Mg2Cd2TeSe3 [Pm]; revM06; calculated E_g: 3.66 eV